Computed values

hybrid DFT (HSE06) gives substitutional Mg on the Si site complexed with K in an interstitial position in quartz (SiO<sub>2</sub>) (space group P3<sub>2</sub>21) (charge 0, spin 1/2, about C1 symmetry, nucleus: K with 9 O at 2.43 to 3.07 Å and 1 Mg at 2.78 Å, part of the defect, 4.28 Å from the atom with the most spin) (remark: HSE06, which gave the structure, may spread the hole too far; the isotropic part lacks core polarization) a smallest-magnitude principal value of the ³⁹K hyperfine tensor of 1.36 MHz, a second-largest-magnitude principal hyperfine constant of ³⁹K of 1.39 MHz and a largest-magnitude principal value of the ³⁹K hyperfine tensor of 3.91 MHz.